1. half-Heusler TaFeSb (F-43m): HSE06 calculated Eg (direct) 2.42 eV
2. orthorhombic Rb2O2 (Immm): r2SCAN+rVV10 calculated Eg (direct) 2.29 eV
3. orthorhombic KAgO (Cmme): HSE06 calculated Eg (direct) 2.70 eV
4. Ba2AlNbO6 (Fm-3m): HSE06 calculated Eg (direct) 4.49 eV
5. BaBeAlI7 (P1): HSE06 calculated Eg (direct) 4.07 eV, calculated SOC-corrected band gap 3.88 eV
6. orthorhombic LiMgAs (Pnma): HSE06+D3 calculated Eg (direct) 1.42 eV, volumetric mass density 3.69 g/cm³, decomposition energy ΔEd (compound minus competing phases) 20 meV per atom
7. tetragonal Ba2HfO4 (I4/mmm): HSE06 calculated Eg (direct) 5.07 eV, volumetric mass density 7.36 g/cm³, decomposition energy ΔEd (compound minus competing phases) -11 meV per atom
8. orthorhombic ScCl2F (Immm): HSE06 calculated Eg (direct) 5.23 eV
9. tetragonal Tl2HgGeSe4 (I-42m): HSE06 calculated Eg (direct) 1.17 eV
10. tetragonal Cs3YF6 (I4/mmm): HSE06 calculated Eg (direct) 7.32 eV
11. Ca3B2N4 (Cmce): r2SCAN calculated Eg (direct) 3.30 eV
12. tetragonal CsCuIn2S4 (I-4m2): HSE06 calculated Eg (direct) 1.64 eV